First-principles data

Calculations on RbK3Zn2H8 (No. 164) with r²SCAN yield a density-of-states mass of conduction electrons of 0.97 mₑ, a conduction band effective density of states N_c at 300 K of 2.4e+19 cm^-3, a CB1–CB2 separation of 1.24 eV, a hole effective mass m_p* of 3.5 mₑ, a density-of-states mass m_d* for holes of 5.6 mₑ and a N_V (300 K) of 3.4e+20 cm^-3.

With r²SCAN, we obtain for Gd-123 (GdBCO) (remark: metallic, and in good metals electrons carry most of the heat) a Pugh's ductility index (B/G) of 1.95, a P-wave velocity V_P of 5.51 km s⁻¹, a transverse sound velocity of 3.04 km s⁻¹, an average elastic wave velocity v_m of 3.39 km s⁻¹, a T_D of 425 K and a minimum lattice contribution to the thermal conductivity of 1.1 W m-1 K-1. When Ba2GdCu3O7 (Pmmm) is measured, the Debye temperature is 374 K (calorimetric, nominal O7-δ).

With r2SCAN+U, we obtain for Mn3O4 (Pbcm) a logarithmic volume derivative of the magnetic moment of 0.17 and a bulk modulus of 158 GPa. As measured, Mn3O4 (Pbcm) has a bulk modulus of 166.6 GPa (marokite type, powder, isothermal, high-pressure phase, extrapolated to zero pressure, K' assumed 4, diamond anvil cell XRD).

With r²SCAN, we obtain for HfAuZn (P63/mmc) a shortest Hf–Au distance of 2.70 Å and a NN Zn–Zn separation of 2.83 Å.